Within PBEsol, a (100) surface slab of KGeF₃ (about 14 Å thick, orientation given in the ordered crystal's axes, with sodium in place of the outermost potassium) is found to have a nearest-neighbor distance averaged over all atoms of 1.992 Å, a geometric thickness (center to center of the outermost atoms) of 11.81 Å and a distance from a substituted site to the nearest host atom in the film of 2.292 Å.
Within HSE06, a neutral La interstitial (Laᵢ) in Ag₃LaSb₂ (#164) (36 atoms per supercell) is found to have a calculated energy gap between occupied and unoccupied states of 0.000 eV.
Within r2SCAN+SOC, a neutral Nb monovacancy (VNb) (next to 8 Nb) in Nb₃Ti (#225) (32-atom simulation cell, Ti-rich chemical potentials) (remark: doubtful) is found to have an energy of formation of 1.55 eV.
Within HSE06, the Co₃Mn₂Si(010) surface (#65) (6.0 Å thick film) (remark: doubtful: it includes the strain energy of another functional's geometry) is found to have a surface energy σ of 1.77 J/m^2.
the PtTa(110) surface (#123) (5.9 Å thick film) was studied in r²SCAN, where its calculated bandgap equals 0.00 eV. In experiments on bulk PtTa (phase not stated), the band gap is 0 eV (a metal, no gap).
Within HSE06, a nanosheet of uranyl metaborate is found to have a CBM depth below vacuum of 4.33 eV.
Within PBEsol, a neutral Nb monovacancy (VNb) (site 2 of 3) in Nb₃CaO₈ (#8) (36 atoms per supercell) is found to have an average outward displacement of the defect's nearest neighbors of 0.262 Å and a maximum displacement of a host atom from its unrelaxed position of 0.824 Å.
Within PBEsol, Au substituting for Pt in LaIr3Pt2 (P6/mmm) (1 in 12) is found to have a DOS within ~0.4 eV of EF of 0.807 states/eV per atom.